{"compound": "Ni (nickel)", "space_group": "No. 225", "system": "substitutional manganese", "method": "DFT (PBEsol)", "remark": "the same calculation in RPBE missed its lab check", "one third of the trace of the isotropic elastic dipole tensor, Tr(P)/3 (positive if the defect expands the lattice) [eV]": 2.3}
{"compound": "gaseous Al(nPr)Cl", "system": "name: chloro(propyl)aluminium", "method": "ωB97M-V//ωB97X-D3(BJ)", "adiabatic IE [eV]": 6.43}
{"compound": "quartz (silicon dioxide)", "space_group": "No. 154", "system": "gold dopant on a silicon site, total magnetization (μB): 2 for q = +1, 1 for q = 0", "method": "hybrid DFT (HSE06)", "remark": "such values missed their lab check", "E_rel (q = +1, from the q = 0 geometry) [eV]": 0.83, "Huang–Rhys factor S for relaxation in charge state +1 from the geometry of charge state 0": 30, "ħω_eff, charge state q = +1, along the +1/0 configuration coordinate [meV]": 18, "E_rel (q = 0, from the q = +1 geometry) [eV]": 0.88, "Huang–Rhys factor S for relaxation in charge state 0 from the geometry of charge state +1": 28, "ħω_eff, charge state q = 0, along the +1/0 configuration coordinate [meV]": 22}
{"compound": "amorphous Ta₂O₅ surface bearing 4.7 OH groups per nm²", "system": "reaction O-H* + HfCpCl3 → O-HfCl3* + CpH (HfCpCl3 = trichloro(cyclopentadienyl)hafnium), simulation cell cross-section 1.27 nm²", "method": "ωB97M-V//r2SCAN+rVV10", "remark": "r2SCAN+rVV10 missed its lab check on barriers; one patch of a glass that a learned potential made; other bonds change too; the slab has a lower form", "transition-state level, with the zero of energy at the separated reactants [eV]": -0.55}
{"compound": "AlCu", "space_group": "No. 12", "system": "(111) slab, outer planes as cut: Al2/Cu/AlCu/Cu at depths of 0.0/0.8/1.1/1.4 Å, axes: 12.1 × 4.1 × 6.9 Å", "method": "optB88-vdW//rev-vdW-DF2", "remark": "not checked against measurements", "surface energy σ (at mid-range chemical potentials) [J/m2]": 1.59}
{"compound": "β-trisilicon tetranitride", "space_group": "No. 176", "system": "germanium–oxygen defect pair (Ge(Si)–Oᵢ), charge 0, atom: Ge with 4 N at 1.80 to 1.88 Å, part of the defect", "method": "DFT (r2SCAN)", "ground-state Bader charge of Ge [e]": 2.18}
{"compound": "adatom of Se on the S face of free-standing Janus 2H-WSSe monolayer", "method": "dielectric-dependent range-separated hybrid r2SCAN", "remark": "a charge is only barely stable; such values missed their lab check", "trap level E_t − E_v (+/0) [eV]": 0.07, "trap depth E_c − E_t (+/0) [eV]": 2.69, "charge-state transition energy E(+1/0) on the absolute vacuum scale [eV]": -6.04, "trap level E_t − E_v (0/-) [eV]": 2.75, "trap depth E_c − E_t (0/-) [eV]": 0.02, "charge-state transition energy E(0/-1) on the absolute vacuum scale [eV]": -3.37}
{"compound": "ordered Hf₀.₅Zr₀.₅O₂", "space_group": "No. 7", "system": "indium hopping between interstitial positions, an ordered alloy, path: the lowest for long-range travel along one line, charge +1", "method": "DFT (PBEsol)", "remark": "a rival form or path lies close; not checked against measurements", "migration volume ΔV_m = ∂E_m/∂P [Å³]": 4.9, "strain derivative of the migration barrier for biaxial strain in the (001) plane (tensile positive) [meV/%]": -190, "strain derivative of the migration barrier for uniaxial stress along [100] (tensile strain positive) [meV/%]": -150}
{"compound": "the aqueous cleavage of the Si-O bond of SiF3-OGe(OH)3 (a cluster model of SiGe's oxide) by F⁻", "system": "3 further explicit waters, etchant at 1 mol/L, associative path", "method": "ωB97M-V/C-PCM//B3LYP-D4", "remark": "this method missed its lab check", "overall free-energy barrier ΔG‡ (25 °C, largest climb from the reactants or any earlier minimum) [kJ mol⁻¹]": 49.8, "log10(k_Eyring/s⁻¹) per bond at 25 °C with 1 mol/L etchant": 4.1}
{"compound": "initially bare wurtzite ZnO(10-10), after adsorbing 0.7 HBr per nm²", "system": "1.34 nm² cell", "method": "r2SCAN+rVV10", "pre-modification mean Bader charge of surface Zn that becomes bonded to 1 added Br [e]": 1.24, "mean net atomic charge (Bader) after modification, surface Zn with 1 added Br neighbours [e]": 1.25, "⟨d(Zn–O)⟩ of the intact back bonds before modification for surface Zn bonded to 1 of the added Br atoms [angstrom]": 1.888, "mean interatomic distance along intact Zn–O back bonds in the modified surface, for surface Zn binding 1 added Br [angstrom]": 1.970}
{"compound": "SiO2 on 3C-SiC(001)", "system": "model's 23 Si atoms bonded to two C and two O in the 3C-SiC in a stack", "method": "PBEsol on HSE06 geometries", "remark": "atoms' shifts narrowly missed their lab check; one small model of the interface; the frozen core made Si's shifts 12% too large in test molecules", "mean initial-state Si 2p binding-energy shift (relative to the mean line inside the 3C-SiC) [eV]": 0.38, "lowest initial-state Si 2p binding-energy shift (relative to the mean line inside the 3C-SiC) [eV]": -0.21, "highest initial-state Si 2p binding-energy shift (relative to the mean line inside the 3C-SiC) [eV]": 0.85}
{"compound": "baddeleyite-type hafnium dioxide", "system": "carbon interstitial defect, μ_tot(q = +3) = 1 μB, μ_tot(q = +2) = 0 μB, q = +3 in a metastable atomic configuration", "method": "HISS", "remark": "one charge is never the lowest (negative U); the host also self-traps holes; such values missed their lab check", "vertical optical ionization energy, hole to the valence band, initial charge state +3 [eV]": 3.11}